| formula | system | theory | remark | IIR per cell (E ⊥ surface) [km/mol] |
|---|---|---|---|---|
| (101)-oriented alpha-cristobalite SiO2 with 4.9 Q3 Si-OH surface sites per nm² | band of the wag of SiH2 bonded to Cl and O (one mode per cell) at the reacting site after the step O-SiMe3* + SiH2Cl2 → O-SiH2Cl* + SiMe3Cl (earlier: SiMe3(NMe2) binds at O-H and loses NMe2 as HNMe2), simulation cell of 1.6 nm² | rev-vdW-DF2 | not checked against measurements; the product may have lower forms | 26 |
| Ir(111) surface with a (2×2) overlayer of O in fcc hollows at 0.25 ML coverage | band of the Ru-C stretch of CH bonded to two C and Ru (one mode per cell) at the reacting site after the step RuCp2 → C10H9Ru* + H* (RuCp2 dissociates at a C-H bond of a ring), simulation cell of 1.0 nm² | r²SCAN+rVV10 | not checked against measurements; the product may have lower forms | 13 |
| (0001) surface of β-Si3N4 bearing 6.0 NH2 and 6.0 NH per square nanometer | band of the wag of H bonded to two B (mixed with the twist of BH2 bonded to B and N; wag of BH2 bonded to B and N; one mode per cell) at the reacting site after the step N-H* + B2H6 → N-B2H5* + H2, simulation cell of 1.5 nm² | DFT (PBEsol) | not checked against measurements; the product may have lower forms | 0.2 |
| Si(100)-(2×1) with the dangling bond of each dimer atom saturated by H | band of the skeletal bend at CH bonded to two C and Ru (mixed with the antisymmetric Ru-C stretch of CH bonded to two C and Ru; the lower in wavenumber of 2 such; one mode per cell) at the reacting site after the step Si-H* + Ru(EtCp)(dmpd) → Si-Ru(EtCp)* + Hdmpd (dmpd = 2,4-dimethylpentadienyl), simulation cell of 1.2 nm² | DFT (PBEsol) | not checked against measurements; the product may have lower forms | 0.8 |
| a-InGaZnO4 (6.9 OH/nm²) | band of the Ga-O stretch of OH bonded to Ga and W (mixed with the antisymmetric W-F stretch of F bonded to W; Ga-F stretch of F bonded to Ga and W; one mode per cell) at the reacting site after the step O-H* + WF6 → O-WF5* + HF, simulation cell of 1.2 nm² | DFT (PBEsol) | not checked against measurements; one small patch, and a learned potential made the glass; the product may have lower forms | 3.2 |
| pristine Cu(111) | band of the antisymmetric deformation of CH3 bonded to N (the higher in wavenumber of 2 such; 2 modes per cell) at the reacting site after the step SiMe3(NMe2) → SiMe3* + NMe2*, simulation cell of 0.9 nm² | r²SCAN+rVV10 | not checked against measurements; the product may have lower forms | 2.9 |
| monoclinic HfO2(001) surface after amination, with 3.8 bridging NH2 per nm² and 3.8 bridging OH per nm² | band of the rock of NH2 bonded to two Hf (2 modes per cell) at the reacting site before the step N-H* + MoO2Cl2 → N-MoO2Cl* + HCl, simulation cell of 1.1 nm² | rev-vdW-DF2 | not checked against measurements | 1.4 |
| Ru(0001), with a quarter layer of O in hcp hollows (2×2) | band of the skeletal bend at CH bonded to two C and Ru (mixed with the antisymmetric Ru-C stretch of CH bonded to two C and Ru; 4 modes per cell) at the reacting site after the step RuCp2 → Ru(C5H5)* + C5H5*, 1.0 nm² cell | rev-vdW-DF2 | not checked against measurements; another conformer than in r2SCAN+rVV10; the product may have lower forms | 0.1 |
| ZnS(110) (B3 structure) with a partially dissociated H2S layer (1:1 with surface Zn, one-third present as SH + H) | band of the S-H stretch of weakly hydrogen-bonded SH2 bonded to Zn (the 2nd highest in wavenumber of 4 such; one mode per cell), simulation cell of 1.2 nm² | DFT (PBEsol) | not checked against measurements | 0.7 |
| bare Mo(110) | band of the Co-C stretch of CH bonded to two C and Co (one mode per cell) at the reacting site after the step CoCp(CO)2 → Co(C5H5)(CO)* + CO*, 1.1 nm² cell | rev-vdW-DF2 | not checked against measurements; the product may have lower forms | 0.1 |